Ga4SnBi2Te (I-42m), (102) surface / r2SCAN+rVV10 / surface formation energy: 0.58 J m⁻²
defect chalcopyrite mercury gallium telluride (I4̄) / r2SCAN+rVV10 / ΔE_f: -0.35 eV atom⁻¹
ErFe₃Ge₂ (P6/mmm) / r2SCAN meta-GGA / volume: 15.2 Å³ per atom
(131) MnNi₅ surface (Cmmm) / r2SCAN meta-GGA (remark: on (131), next to Mn and Ni) / adsorption energy ΔE_ads of H₂ dissociated into neighboring fragments, calculated with r2SCAN: -1.24 eV
Mo₂Co₃Si (P6₃/mmc) / DFT (PBEsol) / shear modulus G: 159 GPa / elastic modulus (E): 404 GPa
Li3Ba2MgSb4 (P-4m2) / r2SCAN+rVV10 / crystal density: 4.86 g cm⁻³ / formation energy with respect to competing phases: 85 meV per atom / E_coh: 3.13 eV atom⁻¹ / DOS at the Fermi level: 0.34 per eV per atom
Cs₂ThTe₃ (C2/m) / HSE06 hybrid DFT / calculated electronic band gap: 2.70 eV
RbLiCeO₃ (Cmcm) / r2SCAN meta-GGA / ΔE_f: -2.72 eV atom⁻¹
K₂Cu₅Te₅ (Cmcm) / r2SCAN+rVV10 / bulk modulus: 31 GPa
LaPd6Cu6 (Immm) / r2SCAN meta-GGA / ΔE_f: -0.34 eV atom⁻¹
Hg₂OF₂ (C2/m) / HSE06 hybrid DFT / calculated electronic band gap: 1.95 eV
RhBi₂ (P1̄) / r2SCAN+rVV10 / depth of the highest occupied state below the vacuum level in an isolated layer: 3.77 eV / work function difference ΔΦ between the two faces of a free-standing layer: 0.00 eV / calculated ΔE_g (free-standing 1L − bulk): 0.00 eV / net magnetic moment per unit area of a freestanding monolayer: 0 μB per nm² / exfoliation energy (E_exf): 34.9 meV/Å²